Task: estimate the r2SCAN+U result for Ni₂Ga₂O₅ (No. 11).
Answer: calculated band gap 2.5 eV

Task: estimate the HSE06 result for gamma-P3N5 (Imm2).
Answer: calculated band gap 4.1 eV
In experiments on P3N5 (amorphous), the optical gap is 5.1 eV (film, approximate value).

Q: What does r²SCAN give for InZrN (No. 129)?
A: The calculated band gap is 0.0 eV.

Task: estimate the HSE06 result for GdIBr (P63mc).
Answer: calculated band gap 1.2 eV

Task: estimate the HSE06 result for Mn₄GeSe₂ (No. 12).
Answer: calculated band gap 1.5 eV

Q: What does r²SCAN give for VNiSi₂ (No. 71)?
A: The calculated band gap is 0.0 eV.

Task: estimate the HSE06 result for Bi₂O₂Se (bismuth oxyselenide) (No. 139).
Answer: calculated band gap 1.1 eV

Task: estimate the HSE06 result for Al₃P₃N₈ (No. 212).
Answer: calculated band gap 4.3 eV

Task: estimate the r²SCAN result for B4C (Cm).
Answer: calculated band gap 3.2 eV
As measured, B4C (R-3m) has a band gap of 2.09 eV (boron carbide, exact stoichiometry not stated; later revised value).

Task: estimate the r²SCAN result for Zr₃TaMo₂B₂N₄ (No. 38).
Answer: calculated band gap 0.0 eV

Q: What does r²SCAN give for Nb₂Mn (No. 139)?
A: The calculated band gap is 0.0 eV.

Task: estimate the HSE06+D3 result for Bi4As2S3 (Pnma).
Answer: calculated band gap 0.5 eV